First-principles data

YScTa2Ir4Sb4 (Pm), 1/1 SL
functional: r2SCAN
mean Y–neighbor distance (10 nearest neighbors): 3.037 angstrom
mean Sc–neighbor distance (10 nearest neighbors): 3.000 angstrom